DFT results

Compound	System	Functional	Remark	Result
gas-phase ligand exchange Rh(acac)3 + BH3 → RhH(acac)2 + BH2OC(CH3)(CHC(CH3)(O))	acac: acetylacetonate	r2SCAN-D4//ωB97X-D3(BJ)	not checked against measurements	enthalpy change of the reaction at 298 K -97.7 kJ/mol
gas-phase ligand exchange between WCl6 and SiH2I2 to form WCl5I and SiH2ClI	-	PW6B95-D3(BJ)//ωB97X-D3(BJ)	not checked against measurements	enthalpy change of the reaction at 298 K -7.2 kJ/mol
RhCl2 + HCl abstraction channel of the gas-phase H + RhCl3 reaction	-	CCSD(T)//ωB97X-D3(BJ)	the same calculation in ωB97M-V missed its lab check on transition metals' reaction enthalpies; a ground state's spin is unsure; a large T1 diagnostic	enthalpy change of the reaction at 298 K -230.2 kJ/mol
gas-phase reaction CH3CHO → CH3CO + H	-	RPBE//PBE0-D3(BJ)	not checked against measurements	reaction enthalpy Δ_rH at T = 298 K 345.2 kJ/mol
silyl-transfer reaction SiH3N(CH3)2 + Si2H6 → CH3N(CH3)SiH2SiH3 + SiH4 in the gas phase	-	PW6B95-D3(BJ)//ωB97X-D3(BJ)	not checked against measurements	enthalpy change of the reaction at 298 K 3.2 kJ/mol
the gas-phase reaction SiBr4 + H2O → SiBr3(OH) + HBr	-	ωB97M(2)//PBE0-D3(BJ)	-	reaction enthalpy ΔH_r at T = 298 K -21.4 kJ/mol
gas-phase ligand exchange Ir(acac)(CO)2 + Zn(C2H5)2 → Ir(C2H5)(CO)2 + Zn(C2H5)(acac)	acac: acetylacetonate	r2SCAN-D4//ωB97X-D3(BJ)	not checked against measurements	enthalpy change of the reaction at 298 K 23.3 kJ/mol
gas-phase reaction Ga(NEt2)3 + H2O → Ga(NEt2)2(OH) + HNEt2	-	ωB97M(2)//PBE0-D3(BJ)	not checked against measurements	reaction enthalpy ΔH_r at T = 298 K -26.4 kJ/mol
the gas-phase reaction CH3CH(CH3)CHC(CH3)CH3 → CH3CHCHC(CH3)CH3 + CH3	-	CCSD(T)//PBE0-D3(BJ)	-	reaction enthalpy Δ_rH at T = 298 K 304.7 kJ/mol
gas-phase reaction Si(OCH3)3(CH2CH2CH3) + cyclo[OSiH2OSiH2OSiH2OSiH2] → Si(OCH3)2(CH2CH2CH3)(OSiH2OSiH2OSiH2OSiH2OCH3)	second reactant: a molecular model of a siloxane ring of four Si; surface modeled: silica	ωB97M-V//ωB97X-D3(BJ)	not checked against measurements	enthalpy change of the reaction at 298 K -39.7 kJ/mol; Δ_rG(100 °C, 1 bar) 31.6 kJ/mol; Δ_rG(200 °C, 1 bar) 51.6 kJ/mol; Δ_rG(300 °C, 1 bar) 71.6 kJ/mol; Δ_rG(400 °C, 1 bar) 91.5 kJ/mol
the gas-phase reaction InMe3 + HF → InMe2F + CH4	-	CCSD(T)//PBE0-D3(BJ)	not checked against measurements	reaction enthalpy ΔH_r at T = 298 K -110.1 kJ/mol
gas-phase reaction VI4 + H2O → VI3(OH) + HI	-	CCSD(T)//PBE0-D3(BJ)	not checked against measurements; the program warned about an electronic state	reaction enthalpy ΔH_r at T = 298 K 13.7 kJ/mol
gas-phase activation of SiH2Cl2 by Rh(acac)(CO) to give the oxidative-addition product Rh(SiH2Cl)(acac)Cl(CO)	acac: acetylacetonate	ωB97M-V//ωB97X-D3(BJ)	this method missed its lab check on transition metals' reaction enthalpies	enthalpy change of the reaction at 298 K -115.9 kJ/mol; Δ_rG(100 °C, 1 bar) -49.2 kJ/mol; Δ_rG(200 °C, 1 bar) -30.6 kJ/mol; Δ_rG(300 °C, 1 bar) -12.1 kJ/mol; Δ_rG(400 °C, 1 bar) 6.4 kJ/mol
the gas-phase protolysis TaI5 + CH3OH → Ta(CH3O)I4 + HI	-	PW6B95-D3(BJ)//ωB97X-D3(BJ)	the same calculation in ωB97M-V missed its lab check on transition metals' reaction enthalpies	enthalpy change of the reaction at 298 K -45.6 kJ/mol
gas-phase reaction AlCl2(O2CH) → AlHCl2 + CO2	-	r2SCAN-D4//PBE0-D3(BJ)	not checked against measurements	reaction enthalpy ΔH_r at T = 298 K 174.0 kJ/mol
the gas-phase insertion SiH2I2 + SiH2 → SiH3SiHI2	-	CCSD(T)//ωB97X-D3(BJ)	-	enthalpy change of the reaction at 298 K -233.4 kJ/mol
gas-phase reaction MoO2Br2 + Si(OCH3)(OSiH3)3 → MoO2(OSi(OSiH3)3)Br + CH3Br	second reactant: a molecular model of a methoxy group; surface modeled: silica	r2SCAN-D4//ωB97X-D3(BJ)	not checked against measurements	enthalpy change of the reaction at 298 K -25.5 kJ/mol
the gas-phase reaction MoBr3 → MoBr2 + Br	-	optB88-vdW//PBE0-D3(BJ)	not checked against measurements	reaction enthalpy Δ_rH at T = 298 K 344.6 kJ/mol
gas-phase reaction cyclo[C(CH(CH3)2)CH2CH2CH(CH3)CH2CH] → cyclo[C(CH(CH3)2)CHCH2CH(CH3)CHCH] + H2	-	ωB97M-V//PBE0-D3(BJ)	not checked against measurements	reaction enthalpy Δ_rH at T = 298 K 119.9 kJ/mol
the gas-phase ligand exchange PtCl2(CO)2 + AlH(CH3)2 → PtHCl(CO)2 + Al(CH3)2Cl	-	PBE0-D3(BJ)//ωB97X-D3(BJ)	not checked against measurements	enthalpy change of the reaction at 298 K -147.4 kJ/mol
gas-phase protolysis Pt(CH3)3Cp + HCOOH → Pt(HCOO)(CH3)2Cp + CH4	-	PBE0-D3(BJ)//ωB97X-D3(BJ)	the same calculation in ωB97M-V missed its lab check on transition metals' reaction enthalpies	enthalpy change of the reaction at 298 K -23.8 kJ/mol
the gas-phase reaction CoCp2 + H2 → CoCpH + CpH	-	PBE0-D3(BJ)	not checked against measurements; a ground state's spin is unsure	reaction enthalpy ΔH_r at T = 298 K 144.7 kJ/mol; reaction entropy ΔS_r (298 K, 1 bar) 81 J/(mol K)
reaction of TaCl5 with HI to form TaCl4I and HCl in the gas phase	-	r2SCAN-D4//ωB97X-D3(BJ)	the same calculation in ωB97M-V missed its lab check on transition metals' reaction enthalpies	enthalpy change of the reaction at 298 K 16.3 kJ/mol
gas-phase reaction AlFI2 → AlF + I2	-	ωB97M(2)//PBE0-D3(BJ)	not checked against measurements	reaction enthalpy Δ_rH at T = 298 K 322.8 kJ/mol